Simulation summary

At the r2SCAN+rVV10 level, Sc (single atom) / free-standing pristine 1L 1H-MoTe2 (at its energetically most favourable site) shows an atom–sheet distance, measured from the sheet's mid-plane of 0.00 Å, a Bader charge on the Sc atom of 1.47 e, a Hirshfeld spin population of Sc, N↑ − N↓ of 0.19 μB, a spin moment of the whole cell (N↑ − N↓) of 1 μB, a nearest-neighbour Sc–Mo distance of 2.57 Å and a nearest-neighbour Sc–Te distance of 2.68 Å.
At the HSE06 hybrid DFT level, LaCo2B2 in I4/mmm (r2SCAN structure) shows a ρλ along the a axis at constant λ of 17.7 ×10⁻¹⁶ Ω m², a (ρ₀λ)_c, constant mean free path of 13.0 ×10⁻¹⁶ Ω m² and a product of bulk resistivity and electron mean free path ρ_0λ (constant λ, conductivity averaged over directions) of 15.8 ×10⁻¹⁶ Ω m².
At the r2SCAN+rVV10 level, an isolated slab of 3 cation layers cleaved from bulk brookite TiO2 parallel to (010) (Miller indices referred to a 9.2 × 5.4 × 5.1 Å cell, clean surface) (remark: not checked against measurements) shows a surface stress f along the 5.12 Å cell axis (f > 0 for tension) of 0.59 N/m, a surface stress perpendicular to the 5.12 Å cell edge (tensile positive) of -2.17 N/m and a magnitude of the surface stress f_xy (x along the 5.12 Å cell edge) of 0.00 N/m.
At the harmonic transition-state theory on r2SCAN+rVV10//rev-vdW-DF2 level, the reaction RhCp(CO)* → Rh(CO)* + (Cp)* on Si-terminated MnP-type RhSi(011) (axes b < a < c) (remark: the same calculation in rev-vdW-DF2 missed its lab check on barriers; a much lower path may exist; DFT didn't follow the whole path) shows a log10(k_1/s⁻¹), forward step, T = 200 °C of -2.2, a log10(k_1/s⁻¹), forward step, T = 300 °C of 0.1, a log10(k_1/s⁻¹), forward step, T = 400 °C of 1.8 and a log10 of the backward rate constant in site⁻¹ s⁻¹ at 300 °C and unit coverages of 3.1.